a-InGaZnO₄ (cooling rate 3 K/ps), In atom (bonded to 4 O; to 5 O without the defect; 3.23 Å from the defect) at an O vacancy (charge +2; the missing O was bonded to 1 In, 1 Ga and 1 Zn; nearest metals Zn at 2.3 Å, Zn at 2.8 Å, Ga at 3.0 Å, Ga at 3.0 Å and In at 3.2 Å)
functional: HSE06 on r²SCAN geometries
remark: such values missed their lab check, which had only other elements; a learned potential made the glass
¹¹⁵In quadrupolar coupling constant C_Q: -348 MHz